Simulation summary

According to PBE0-D3(BJ) on r2SCAN+rVV10 geometries, the reaction P=O + H2 → P(H)-OH of one molecule with one P=O bond in BPSG dielectric containing three boron and two phosphorus atoms per 14 silicon atoms (represented by Si28B6P4O75) (at one 1.46 Å bond picked as typical, with the attacked P bonded to 4 O, and the double bond's O to 1 P) (remark: the glass is a bond-switching model) has a theoretical gap of the cell at Γ (before the molecule comes) of 7.73 eV, a theoretical gap of the cell at Γ (with the molecule beside it, before it reacts) of 7.78 eV, a theoretical gap of the cell at Γ (at the transition state) of 6.33 eV and a theoretical gap of the cell at Γ (in the product) of 7.73 eV.